Q: What does HSE give for CuLaCa2 (space group P4mm)?
A: The calculated Eg is 0.00 eV.

Task: estimate the GW (G₀W₀@r2SCAN) result for a two-dimensional crystal of ordered GeSe0.5Te0.5 (space group P21/m) (layer number N = 1).
Answer: calculated Eg 0.92 eV

Q: What does OFR2 give for the (100) surface of Ti4Fe (space group I4/m) (14.1 Å film)?
A: The calculated Eg is 0.00 eV.

Task: estimate the r2SCAN0 result for Cu4Hg2Si2Te5S3 (space group P1).
Answer: calculated Eg 2.01 eV

Task: estimate the HSE06+D3(BJ) result for a two-dimensional crystal of RuSe2 (space group C2/m) (2-layer-thick film).
Answer: calculated Eg 0.96 eV
In experiments on bulk RuSe2 (pyrite, Pa-3), the optical gap is 1.0 eV (polycrystal).

Q: What does HSE give for a slab cut parallel to the (11-20) plane of CoRuNb (~8 Å thick, outermost Co replaced by Al)?
A: The calculated Eg is 0.00 eV.

Q: What does HSE give for a slab cut parallel to the (100) plane of In2Pd4Ca (~8 Å thick, indexed on the ordered crystal's axes, outermost In replaced by Ga)?
A: The calculated Eg is 0.00 eV.

Task: estimate the r2SCAN+D3(BJ) result for the (11-20) surface plane of AlZnCuCa (space group R3m) (thickness t = 6.4 Å).
Answer: calculated Eg 0.00 eV